Mg2ZnN2 in P63/mmc
functional: DFT-r2SCAN
formation energy: -0.66 eV/atom